DFT results

AlIn3Sb2As2 (Cmm2) by DFT-PBE -> volume 31.1 Å³/atom